DFT results

Task: estimate the DFT-LDA result for TaMoSe2Te2 (P3m1, #156) ((0001) in-plane biaxial strain of -1.2%).
Answer: density of states N(E) averaged over approximately EF ± 0.2 eV 0.550 states/eV per atom, E_strained − E_unstrained 4.216 meV atom⁻¹ and average of the two in-plane principal stresses (tension taken as positive) -2.444 GPa

Q: What does DFT (PBE) give for WPtPd2Si4 (Pm, #6)?
A: The formation energy from the elements is -0.43 eV per atom.

Q: What does DFT (PBE) give for PdAgSn8 (C222, #21)?
A: The formation energy from the elements is -0.10 eV per atom.

Q: What does HSE06 hybrid DFT give for CaPbTi2O6 (P4mm, #99)?
A: The computed band gap is 3.05 eV.